Formula; Space group; System; Method; Remark; Result
Sr₂ZnTe₂F₂; P4̄m2, no. 115; +2.4% (100) biaxial strain; DFT (PBEsol); without LO-TO splitting; highest zone-center phonon frequency 268 cm⁻¹
Ag₂BrICl₂; P1, no. 1; -; HSE06+D3(BJ); -; calculated band gap 0.00 eV
Ni₇PdSi₄; I4̄2m, no. 121; -; DFT (r2SCAN); -; "elastic constant C33 215.4 GPa; elastic constant C44 81.56 GPa; Poisson's ratio (Hill average) 0.354; longitudinal speed of sound in a polycrystal 6.147 km/s; transverse speed of sound in a polycrystal 2.921 km/s; elastic Debye temperature 420.8 K"
Sr₂Au; Pnnm, no. 58; under biaxial strain of +2.4% in the (010) plane, other dimensions fixed; hybrid DFT (HSE06); -; lowest optical phonon at the zone centre (negative if imaginary) 20.83 cm⁻¹